Calculated properties

1. wurtzite InN, Fe dopant on an In site, growth conditions Δμ_Fe = -0.05 eV and Δμ_In = 0 eV, measured from the elemental solids or gases: r2SCAN with HSE06 band edges (remark: an unsure finite-size correction; not checked against measurements) formation energy with Fermi level at valence band top (charge +3) -0.12 eV, formation energy with Fermi level at valence band top (charge +2) -0.03 eV, formation energy with Fermi level at valence band top (charge +1) 0.16 eV, formation energy with Fermi level at valence band top (charge 0) 0.59 eV, formation energy with Fermi level in mid gap 0.50 eV
2. the reaction Ru(EtCp)(dmpd)* + O* → Ru(CH3C(CH2)CC(CH2)CH3)(EtCp)* + OH* on Ru(10-11), dmpd: 2,4-dimethylpentadienyl: harmonic transition-state theory on RPBE//rev-vdW-DF2 log10 of the forward rate constant in s⁻¹ (200 °C, per site at unit coverages) -3.2, log10 of the forward rate constant in s⁻¹ (300 °C, per site at unit coverages) -0.3, log10 of the forward rate constant in s⁻¹ (400 °C, per site at unit coverages) 1.8, log10 of the backward rate constant in s⁻¹ (300 °C, per site at unit coverages) -16.4
3. C substituting for Si at the coincidence interface of tetragonal WSi2(110) with Si-terminated 3C-SiC(111), Γ = 1/0.71 atoms/nm², 4:9 interface supercell, twisted by 0.2°, SiC lattice strained -1.7% and -2.5%: r²SCAN (remark: this method missed its lab check; an idealized interface, with no sites tried inside the SiC; a lower, rearranged form isn't counted; may not be fully relaxed; includes a transfer of charge that parted faces wouldn't have) Rice-Wang change in the work of separation per solute atom (negative if embrittling) (solute on the SiC fracture surface) 0.05 eV, change in the work of separation per area (solute on the SiC fracture surface) 0.01 J/m²
4. clean C54-TiSi2(001) slab, O atom (bonded to C, and to Si and Ti of the surface) of intact adsorbed acetone, at a coverage of 0.64/nm²: RPBE ΔSCF on r2SCAN+rVV10 geometries (remark: its lab check passed, but had no case like this; the thin slab distorts; the surface is metastable, as it has a lower form) core-level O 1s binding energy (from the Fermi level, calibrated to one measured line) 531.71 eV
5. a-In–Ga–Zn–O with cation ratio In:Ga:Zn = 3:1:2, O atom (bonded to 3 In and 1 Zn; 2.66 Å from the defect) at an O vacancy (charge +2; the missing O was bonded to 2 In and 2 Zn; nearest metals Zn at 2.1 Å, In at 2.4 Å, In at 2.5 Å, Zn at 2.5 Å and In at 3.2 Å): LAK on r2SCAN geometries (remark: such values missed their lab check; a learned potential made the glass) quadrupole coupling C_Q of ¹⁷O -3.13 MHz
6. otherwise Cl-covered Ge(001) with a (2×1) reconstruction, reaction AsH3(g) → AsH2* + H* (dissociative adsorption) at the two atoms of one dimer (bare Ge and bare Ge), surface supercell of 2.56 nm²: transition-state theory on rev-vdW-DF2//r2SCAN+rVV10 (remark: r2SCAN+rVV10 missed its lab check on barriers) log10 of the rate of crossing the barrier in s⁻¹ (from the gas at 1 Torr, per free site, 300 °C) 3.5, log10 of the rate of crossing the barrier in s⁻¹ (from the gas at 1 Torr, per free site, 400 °C) 3.3, log10 of the rate of crossing the barrier in s⁻¹ (from the gas at 1 Torr, per free site, 500 °C) 3.2, log10 of the rate constant of crossing the barrier in s⁻¹ (from the adsorbed state, 300 °C) 5.4, log10 of the rate constant of crossing the barrier in s⁻¹ (from the adsorbed state, 400 °C) 6.5, log10 of the rate constant of crossing the barrier in s⁻¹ (from the adsorbed state, 500 °C) 7.3
7. 4H-SiC, Al dopant on a Si site, Si_h site, net magnetic moment 1 μB when the charge is 0 and 0 μB when it is -1: DD-r2SCAN (remark: from an extrapolated curve; such values missed their lab check) relaxation energy (charge 0, from the geometry of charge -1) 0.14 eV, Huang Rhys factor (charge 0, from the geometry of charge -1) 1.8
8. the aqueous equilibrium [Zn(H2O)6]²⁺ + CH3O3S⁻ ⇌ [Zn(CH3O3S)(H2O)5]⁺ + H2O, ligand, in any protonation state: methanesulfonate: ωB97M-V/SMD//B3LYP-D4 with 12 explicit outer waters (remark: this method missed its lab check; the method's mean absolute error on like measurements is 1.8 log units) log10 of the binding constant at 25 °C 1.2, standard Gibbs energy of reaction at 25 °C -7.1 kJ/mol
9. β-Si3N4 (0001) slab with 6.0 surface NH2 and 6.0 surface NH per square nanometer, etch step (*N)2(*NH)Si(NH2) + HF(g) + HF(g) → (*N)2(*NH)SiF + HF(g) + NH3(g) (HF replacing NH2, with a second HF as the proton's relay), cell area 1.50 nm²: ωB97M-V//r2SCAN+rVV10 (remark: r2SCAN+rVV10 missed its lab check on barriers; a higher saddle may lie on the way; the saddle covers only a later part of the step; the saddle covers only part of the step) reverse barrier (from the adsorbed products) 1.44 eV
10. bare W(100), one impact of a neutral 8 eV He atom, incident along the normal, on a line that passes 0.81 Å from W at the top and 1.67 Å from W 1.5 Å below the top, slab at 0 K, depths below the host's highest atom, negative above it: r2SCAN molecular dynamics (remark: one trajectory, not a mean) kinetic energy of the slab (at 92.1 fs) 0.12 eV
11. adsorption system of NbCl5 on hydroxylated ZrO2(-111) (monoclinic phase), 4.5 bridging OH nm^-2, undissociated, 0.75 molecules/nm²: rev-vdW-DF2//r2SCAN+rVV10 (remark: not checked against measurements; a bond of the surface opens) adsorption energy (negative if bound) -2.44 eV
12. α-cristobalite SiO2(101) with 4.9 single Si-OH groups per nm², reaction O-H* + HfCp2Me2 → O-Hf(C5H5)2Me* + CH4 (first ligand exchange), surface supercell of 1.63 nm²: transition-state theory on r2SCAN+rVV10 (remark: this method missed its lab check on barriers) log10 of the rate constant of crossing the barrier in s⁻¹ (from the adsorbed state, 100 °C) 7.9, log10 of the rate constant of crossing the barrier in s⁻¹ (from the adsorbed state, 200 °C) 8.7, log10 of the rate constant of crossing the barrier in s⁻¹ (from the adsorbed state, 300 °C) 9.2, log10 of the rate constant of crossing the barrier in s⁻¹ (from the adsorbed state, 400 °C) 9.6